platinum silicide deposited on zinc sulfide (001)
functional: r²SCAN
areal energy density of the interface: 1.03 J/m^2

trichromium silicide deposited on silicon (111), with Se segregated at the interface
functional: r²SCAN
areal energy density of the interface: 1.32 J/m^2

V3Si on Si(111), with segregated Se
functional: r²SCAN
areal energy density of the interface: 0.58 J/m^2

Ni5Ga3 deposited on F-terminated diamond (001)
functional: r²SCAN
areal energy density of the interface: -2.65 J/m^2

Y2In deposited on silicon (110)
functional: r²SCAN
areal energy density of the interface: -0.40 J/m^2

scandium trialuminide deposited on c-BN (001)
functional: r²SCAN
areal energy density of the interface: 2.39 J/m^2

Au2Pb deposited on germanium (110)
functional: r²SCAN
areal energy density of the interface: 0.51 J/m^2

YIr2 deposited on indium arsenide (001)
functional: r²SCAN
areal energy density of the interface: 0.32 J/m^2

Ti2Ga on InP(001)
functional: r²SCAN
areal energy density of the interface: -0.32 J/m^2

titanium disilicide deposited on β-Ga2O3 (001)
functional: r²SCAN
areal energy density of the interface: -0.59 J/m^2

ZrRu deposited on β-Ga2O3 (001)
functional: r²SCAN
areal energy density of the interface: -1.25 J/m^2

rhodium silicide deposited on silicon (111), with Pt segregated at the interface
functional: r²SCAN
areal energy density of the interface: 0.42 J/m^2

Er3Si5 deposited on silicon (111)
functional: r²SCAN
areal energy density of the interface: 0.36 J/m^2

dinickel silicide deposited on silicon (001), with Mg segregated at the interface
functional: r²SCAN
areal energy density of the interface: 1.20 J/m^2

zirconium dodecaboride deposited on 4H-SiC (0001)
functional: r²SCAN
areal energy density of the interface: 1.38 J/m^2

terbium deposited on gallium antimonide (110)
functional: r²SCAN
areal energy density of the interface: -2.58 J/m^2